Simulation summary

## Ag2CdSiSeS3 in Cm, monoclinic
r2SCAN meta-GGA results
theoretical direct band gap: 1.36 eV

## Li4Sr2CaSi2N6 in Cm, monoclinic
HSE06 hybrid DFT results
theoretical direct band gap: 3.89 eV
theoretical energy gap including spin-orbit interaction: 3.77 eV

## MgBeSn2P4 in I-4, tetragonal
r2SCANh results
theoretical direct band gap: 2.06 eV
theoretical energy gap including spin-orbit interaction: 1.95 eV
mass per unit volume: 3.69 g/cc
formation energy with respect to competing phases: 31 meV per atom

## K6Si2H5S4F in P1, triclinic
HSE06 hybrid DFT results
theoretical direct band gap: 4.63 eV
mass per unit volume: 1.76 g/cc
formation energy with respect to competing phases: 26 meV per atom